First-principles data

We ran one-shot HSE06 on r²SCAN+rVV10 orbitals and geometries on a freestanding ZrO2 membrane with (010) faces and 6 cation layers, derived from the polar oIII polymorph (Pca2_1) (polar c axis, coverage of 2 HF per 27 Å² on each face) (remark: not checked against measurements; sensitive to the arrangement of H; the k-mesh can miss a band edge) and found that its higher of the two faces' vacuum levels minus the valence band edge energy is 8.07 eV, its ionization energy of the surface with the lower vacuum level is 7.92 eV, its electron affinity of the surface with the higher vacuum level is 2.27 eV, its lower-vacuum-level-side electron affinity is 2.13 eV and its computed E_gap (counting any surface states) is 5.80 eV.